Sr2CuO3 in Immm, #71, H incorporated on the O sublattice (HO) (next to 1 Cu), 1/15 substitution
functional: HSE06
remark: doubtful: the run may have ended in a false, metastable or unconverged electronic or spin state
density of states within about 0.4 eV of the Fermi energy: 0.092 states/eV per atom

Cu8GaAl2 in P-1, #2
functional: PBEsol
density of states within about 0.4 eV of the Fermi energy: 0.264 states/eV per atom

L12 Au3Cu, Hg incorporated on the Au sublattice (HgAu), dopant: Hg, 8.33%
functional: PBEsol
density of states within about 0.4 eV of the Fermi energy: 0.282 states/eV per atom

Nb4NiInC2 in P-6m2, #187, neutral antisite In on the Nb sublattice (InNb) (site 2 of 2), 32-site supercell
functional: r2SCAN+rVV10
density of states within about 0.4 eV of the Fermi energy: 0.481 states/eV per atom

Zr5CuSb3 in P63/mcm, neutral Zr-on-Cu antisite, 36-atom cell
functional: PBEsol
density of states within about 0.4 eV of the Fermi energy: 0.663 states/eV per atom

CaPdAu in C2/m, Cd substituting for Au, 1 in 12
functional: HSE12s
density of states within about 0.4 eV of the Fermi energy: 0.287 states/eV per atom

V3Cr5 in P4/mmm, #123, neutral Cr vacancy (Vac_Cr) (next to 9 Cr and 5 V), 32-site supercell
functional: PBEsol
density of states within about 0.4 eV of the Fermi energy: 0.851 states/eV per atom

Mg4RhGa in I4/mcm, Cd substituting for Ga, 1 in 4
functional: PBEsol
density of states within about 0.4 eV of the Fermi energy: 0.399 states/eV per atom

TiV4Mo in Cmmm, #65
functional: r2SCAN+SOC
density of states within about 0.4 eV of the Fermi energy: 1.275 states/eV per atom

Sr2In in P31m, #157, Ag incorporated on the In sublattice (AgIn) (6-fold site), 1/9 substitution
functional: r2SCAN+D3(BJ)-ATM
density of states within about 0.4 eV of the Fermi energy: 0.867 states/eV per atom

BaCu2GaS4 in I-42m, #121
functional: HSE06
density of states within about 0.4 eV of the Fermi energy: 0.333 states/eV per atom

SrPdIn4 in P21/m, Ag substituting for Pd, 1 in 4
functional: HSE06
density of states within about 0.4 eV of the Fermi energy: 0.321 states/eV per atom